Calculated properties

Crystal	Space group	Theory	Im ε_inter at ħω = 0.5 eV	Im ε_inter at ħω = 0.75 eV	Im ε_inter at ħω = 1 eV	Im ε_inter at ħω = 1.25 eV	Im ε_inter at ħω = 1.5 eV	Im ε_inter at ħω = 2 eV
BaAg2AlS4	I222	r2SCAN meta-GGA	14	8.3	4.4	2.5	2.5	1.9